Simulation summary

Task: estimate the scalar-relativistic r2SCAN result for the Si–Ba pair (neutral atoms, isolated) (best candidate found for the electronic ground state).
Answer: E(next) − E(lowest) for the electron configurations found at R = 1.1 Å 0.15 eV, E(next) − E(lowest) for the electron configurations found at R = 2.2 Å 0.27 eV and E(next) − E(lowest) for the electron configurations found at R = 2.4 Å 0.33 eV

Task: estimate the scalar-relativistic r2SCAN result for the C–Mg pair (neutral atoms, isolated) (best candidate found for the electronic ground state).
Answer: E(next) − E(lowest) for the electron configurations found at R = 0.8 Å 0.10 eV, E(next) − E(lowest) for the electron configurations found at R = 0.9 Å 0.23 eV, E(next) − E(lowest) for the electron configurations found at R = 1 Å 0.13 eV, E(next) − E(lowest) for the electron configurations found at R = 1.1 Å 0.13 eV, E(next) − E(lowest) for the electron configurations found at R = 1.2 Å 0.53 eV and E(next) − E(lowest) for the electron configurations found at R = 1.3 Å 0.26 eV

Task: estimate the scalar-relativistic r2SCAN result for the He–Rb pair (neutral atoms, isolated) (best candidate found for the electronic ground state).
Answer: E(next) − E(lowest) for the electron configurations found at R = 0.07 Å 0.16 eV, E(next) − E(lowest) for the electron configurations found at R = 0.1 Å 0.40 eV, E(next) − E(lowest) for the electron configurations found at R = 0.125 Å 0.71 eV, E(next) − E(lowest) for the electron configurations found at R = 0.15 Å 0.88 eV, E(next) − E(lowest) for the electron configurations found at R = 0.2 Å 0.75 eV and E(next) − E(lowest) for the electron configurations found at R = 0.25 Å 0.58 eV

Task: estimate the scalar-relativistic r2SCAN result for the Sb–Xe pair (neutral atoms, isolated) (best candidate found for the electronic ground state).
Answer: E(next) − E(lowest) for the electron configurations found at R = 0.35 Å 0.10 eV, E(next) − E(lowest) for the electron configurations found at R = 0.6 Å 0.56 eV, E(next) − E(lowest) for the electron configurations found at R = 0.8 Å 0.01 eV, E(next) − E(lowest) for the electron configurations found at R = 0.9 Å 0.41 eV, E(next) − E(lowest) for the electron configurations found at R = 1 Å 0.79 eV and E(next) − E(lowest) for the electron configurations found at R = 2.6 Å 0.48 eV

Task: estimate the scalar-relativistic r2SCAN result for the B–Au pair (neutral atoms, isolated) (best candidate found for the electronic ground state).
Answer: E(next) − E(lowest) for the electron configurations found at R = 0.6 Å 0.98 eV and E(next) − E(lowest) for the electron configurations found at R = 0.7 Å 0.63 eV

Task: estimate the scalar-relativistic r2SCAN result for an isolated pair of neutral O and W atoms (lowest electronic state found).
Answer: E(next) − E(lowest) for the electron configurations found at R = 1 Å 0.05 eV, E(next) − E(lowest) for the electron configurations found at R = 1.1 Å 0.64 eV, E(next) − E(lowest) for the electron configurations found at R = 1.2 Å 0.72 eV, E(next) − E(lowest) for the electron configurations found at R = 1.3 Å 0.77 eV, E(next) − E(lowest) for the electron configurations found at R = 1.4 Å 0.80 eV and E(next) − E(lowest) for the electron configurations found at R = 1.5 Å 0.80 eV

Q: What does scalar-relativistic r2SCAN give for the K–Co pair (neutral atoms, isolated) (best candidate found for the electronic ground state)?
A: The E(next) − E(lowest) for the electron configurations found at R = 0.2 Å is 0.14 eV, the E(next) − E(lowest) for the electron configurations found at R = 0.25 Å is 0.70 eV, the E(next) − E(lowest) for the electron configurations found at R = 0.45 Å is 0.92 eV, the E(next) − E(lowest) for the electron configurations found at R = 0.5 Å is 0.37 eV, the E(next) − E(lowest) for the electron configurations found at R = 1.4 Å is 0.66 eV and the E(next) − E(lowest) for the electron configurations found at R = 1.5 Å is 0.05 eV.

Task: estimate the scalar-relativistic r2SCAN result for an isolated pair of neutral O and In atoms (lowest electronic state found).
Answer: E(next) − E(lowest) for the electron configurations found at R = 0.25 Å 0.56 eV, E(next) − E(lowest) for the electron configurations found at R = 0.3 Å 0.54 eV, E(next) − E(lowest) for the electron configurations found at R = 0.35 Å 0.90 eV, E(next) − E(lowest) for the electron configurations found at R = 0.45 Å 0.42 eV, E(next) − E(lowest) for the electron configurations found at R = 0.5 Å 0.11 eV and E(next) − E(lowest) for the electron configurations found at R = 0.6 Å 0.17 eV

Task: estimate the scalar-relativistic r2SCAN result for the Mg–Os pair (neutral atoms, isolated) (best candidate found for the electronic ground state).
Answer: E(next) − E(lowest) for the electron configurations found at R = 2.4 Å 0.27 eV

Q: What does scalar-relativistic r2SCAN give for the N–Al pair (neutral atoms, isolated) (best candidate found for the electronic ground state)?
A: The E(next) − E(lowest) for the electron configurations found at R = 0.07 Å is 0.29 eV, the E(next) − E(lowest) for the electron configurations found at R = 0.1 Å is 0.72 eV, the E(next) − E(lowest) for the electron configurations found at R = 0.125 Å is 0.22 eV, the E(next) − E(lowest) for the electron configurations found at R = 1.1 Å is 0.96 eV, the E(next) − E(lowest) for the electron configurations found at R = 1.2 Å is 0.74 eV and the E(next) − E(lowest) for the electron configurations found at R = 1.3 Å is 0.72 eV.

Task: estimate the scalar-relativistic r2SCAN result for the K–Pb pair (neutral atoms, isolated) (best candidate found for the electronic ground state).
Answer: E(next) − E(lowest) for the electron configurations found at R = 0.35 Å 0.62 eV, E(next) − E(lowest) for the electron configurations found at R = 0.45 Å 0.72 eV, E(next) − E(lowest) for the electron configurations found at R = 0.5 Å 0.02 eV, E(next) − E(lowest) for the electron configurations found at R = 0.6 Å 0.31 eV, E(next) − E(lowest) for the electron configurations found at R = 0.7 Å 0.41 eV and E(next) − E(lowest) for the electron configurations found at R = 0.8 Å 0.39 eV

Q: What does scalar-relativistic r2SCAN give for an isolated pair of neutral Y and Ir atoms (lowest electronic state found)?
A: The E(next) − E(lowest) for the electron configurations found at R = 1.4 Å is 0.91 eV, the E(next) − E(lowest) for the electron configurations found at R = 1.5 Å is 0.92 eV and the E(next) − E(lowest) for the electron configurations found at R = 1.6 Å is 0.99 eV.

Task: estimate the scalar-relativistic r2SCAN result for the F–Ti pair (neutral atoms, isolated) (best candidate found for the electronic ground state).
Answer: E(next) − E(lowest) for the electron configurations found at R = 1.1 Å 0.01 eV, E(next) − E(lowest) for the electron configurations found at R = 1.2 Å 0.07 eV, E(next) − E(lowest) for the electron configurations found at R = 1.3 Å 0.01 eV, E(next) − E(lowest) for the electron configurations found at R = 1.4 Å 0.10 eV and E(next) − E(lowest) for the electron configurations found at R = 1.5 Å 0.22 eV

Task: estimate the scalar-relativistic r2SCAN result for the Ar–W pair (neutral atoms, isolated) (best candidate found for the electronic ground state).
Answer: E(next) − E(lowest) for the electron configurations found at R = 3 Å 0.75 eV and E(next) − E(lowest) for the electron configurations found at R = 3.25 Å 0.72 eV

Q: What does scalar-relativistic r2SCAN give for the H–Hg pair (neutral atoms, isolated) (best candidate found for the electronic ground state)?
A: The E(next) − E(lowest) for the electron configurations found at R = 0.7 Å is 0.71 eV and the E(next) − E(lowest) for the electron configurations found at R = 0.8 Å is 0.93 eV.

Q: What does scalar-relativistic r2SCAN give for the Ta–Au pair (neutral atoms, isolated) (best candidate found for the electronic ground state)?
A: The E(next) − E(lowest) for the electron configurations found at R = 1 Å is 0.09 eV, the E(next) − E(lowest) for the electron configurations found at R = 1.1 Å is 0.08 eV, the E(next) − E(lowest) for the electron configurations found at R = 1.2 Å is 0.02 eV, the E(next) − E(lowest) for the electron configurations found at R = 1.3 Å is 0.32 eV, the E(next) − E(lowest) for the electron configurations found at R = 1.4 Å is 0.63 eV and the E(next) − E(lowest) for the electron configurations found at R = 1.5 Å is 0.39 eV.